Q: What does DFT-PBEsol give for a sheet of PbSeO3 (+3% biaxial strain in its plane)?
A: The electron effective mass m* is 1.01 m_0.

Task: estimate the TASK result for ordered WSe$_{1.75}$Te$_{0.25}$ (Cm).
Answer: orientationally averaged effective hole mass (harmonic average) 0.786 m_0

Q: What does PW91 give for K$_2$NaMoF$_6$ (Fm$\bar{3}$m)?
A: The largest local spin magnetic moment μ$_{spin}$ is 2.514 μ_B.

Q: What does DFT-PBEsol give for In3GaPSb3 (Pmm2) (+2.25% biaxial strain in the (001) plane)?
A: The volume is 31.2 Å3/atom.

Task: estimate the hybrid DFT (HSE06) result for ordered Bi$_2$S$_{0.5}$Se$_{0.5}$Te$_2$ (C2/m).
Answer: calculated E$_{gap}$ 0.43 eV

Q: What does GW (G0W0 from PBE) give for SnO$_2$ (P4$_2$/nmc)?
A: The calculated E$_g$ (direct) is 2.266 eV.
In the lab, SnO2 (P42/mnm) shows a band gap of 3.54 eV.

Q: What does SevenNet-0 (machine-learned potential) give for WSiC2 (P3m1)?
A: The lowest q = 0 optical phonon frequency ν$_{opt}$ (minus sign if imaginary) is 41.05 cm⁻¹.

Q: What does optB88-vdW give for Sn3Se4Te2 (P3m1)?
A: The near-Fermi-level density of states (DOS, window half-width ≈ 0.2 eV) is 0.335 states/eV per atom.